Calculations on an O atom (bonded to 1 In, 1 Ga and 1 Zn; 1.76 Å from the defect) at interstitial H (charge +1; as a hydroxyl; nearest metals Zn at 2.3 Å, Ga at 2.5 Å, Zn at 2.6 Å, Ga at 2.7 Å and Zn at 3.4 Å) in amorphous InGaZnO4 with r²SCAN (remark: not checked against measurements; a learned potential made the glass; without the cell's charged background, about 0.2 eV higher per unit of positive charge; with the core hole its sign may differ) yield an initial-state O 1s binding-energy shift (relative to its element's mean in the defect-free film) of 0.18 eV and an initial-state O 1s binding-energy shift (relative to the same atom without the defect) of 0.53 eV.